Simulation summary

r2SCAN+rVV10//rev-vdW-DF2 run on elementary step MoO(OH)* + * → MoO* + OH* on Mo(321) (remark: this method puts whole depositions too far uphill) finished: reaction energy relative to isolated adsorbed species, without coadsorbate interactions = -0.57 eV
r2SCAN+rVV10//rev-vdW-DF2 run on bond scission of adsorbed CCHCHCHCCHC that gives CCHCCHCHCC* and H* on ruthenium (10-11) (remark: not checked against measurements) finished: reaction energy relative to isolated adsorbed species, without coadsorbate interactions = 0.07 eV